Calculated properties

* amorphous SiO2 with 4.1 OH per 100 Å² of surface, HfCl4 adsorbed on a full inhibitor layer of CF3COOH (bound by CF3COOH + OH* → C2O2F3* + H2O; 3.4 per nm²), simulation cell cross-section 1.45 nm²: transition-state theory on rev-vdW-DF2//r2SCAN+rVV10 (remark: not checked against measurements; one patch of a glass that a learned potential made; the slab has a lower form; with estimated vibrations) log10 of the rate constant of molecular desorption in s⁻¹ (150 °C) 12.0
* amorphous Si3N4 film surface with NH2 and NH site densities of 4.3 and 4.3 nm⁻², respectively, MoCl5 adsorbed on a full inhibitor layer of octylphosphonic acid (bound by OctPO3H2 + NH2* → PC8H18O3* + NH3; 4.3 per nm²), less one molecule per cell,, simulation cell cross-section 1.16 nm²: transition-state theory on optB88-vdW//r2SCAN+rVV10 (remark: not checked against measurements; one patch of a glass that a learned potential made; the reference layer relaxed to a lower form; the slab has a lower form; with estimated vibrations) log10 of the rate constant of molecular desorption in s⁻¹ (250 °C) 11.1, log10 of the rate constant of molecular desorption in s⁻¹ (400 °C) 12.3, log10 of the rate constant of molecular desorption in s⁻¹ (550 °C) 13.1
* amorphous TiO2 with 4.1 OH per 100 Å² of surface, H2 adsorbed on a full inhibitor layer of 3-hexyne (bound by hexyne + H* → C6H11*; 2.7 per nm²), simulation cell cross-section 1.46 nm²: transition-state theory on HSE06-D3(BJ)//r2SCAN+rVV10 (remark: r2SCAN+rVV10 missed its lab check on layers' densities and losses; one patch of a glass that a learned potential made) log10 of the rate constant of molecular desorption in s⁻¹ (150 °C) 12.8, log10 of the rate constant of molecular desorption in s⁻¹ (250 °C) 12.8, log10 of the rate constant of molecular desorption in s⁻¹ (350 °C) 12.8, log10 of the rate constant of molecular desorption in s⁻¹ (450 °C) 12.7
* bare Cu(111) surface, tricarbonyl(2,3-dimethylbutadiene)ruthenium adsorbed on a full inhibitor layer of butylphosphonic acid (bound by BuPO3H2 → PC4H10O3* + ½ H2; 5.4 per nm²), simulation cell cross-section 1.48 nm²: transition-state theory on optB88-vdW//r2SCAN+rVV10 (remark: not checked against measurements; with estimated vibrations) log10 of the rate constant of molecular desorption in s⁻¹ (150 °C) 12.7
* amorphous HfO2 with 6.7 OH per 100 Å² of surface, tetrakis(dimethylamido)hafnium adsorbed on a full inhibitor layer of CF3COOH (bound by CF3COOH + OH* → C2O2F3* + H2O; 4.2 per nm²), less one molecule per cell,, simulation cell cross-section 1.19 nm²: transition-state theory on rev-vdW-DF2//r2SCAN+rVV10 (remark: not checked against measurements; one patch of a glass that a learned potential made; with estimated vibrations) log10 of the rate constant of molecular desorption in s⁻¹ (150 °C) 11.9
* bare Ru(0001), (cyclopentadienyl)tris(dimethylamido)hafnium adsorbed on a full inhibitor layer of 1-hexyne (bound by BuCCH → C6H9* + ½ H2; 6.3 per nm²), 1.57 nm² cell: transition-state theory on optB88-vdW//r2SCAN+rVV10 (remark: not checked against measurements; with estimated vibrations) log10 of the rate constant of molecular desorption in s⁻¹ (150 °C) 10.8, log10 of the rate constant of molecular desorption in s⁻¹ (250 °C) 12.4
* bare W(110), (cyclopentadienyl)tris(dimethylamido)hafnium adsorbed on a full inhibitor layer of iodoethane (bound by EtI → C2H4* + I* + ½ H2; 2.7 per nm²), 1.48 nm² cell: transition-state theory on rev-vdW-DF2//r2SCAN+rVV10 (remark: not checked against measurements; with estimated vibrations) log10 of the rate constant of molecular desorption in s⁻¹ (150 °C) 12.7
* bare Pt(111), HfCl4 adsorbed on a full inhibitor layer of butanethiol (bound by BuSH → C4H9S* + ½ H2; 5.4 per nm²), less one molecule per cell,, 1.67 nm² cell: transition-state theory on r2SCAN+rVV10 (remark: not checked against measurements; with estimated vibrations) log10 of the rate constant of molecular desorption in s⁻¹ (150 °C) 12.4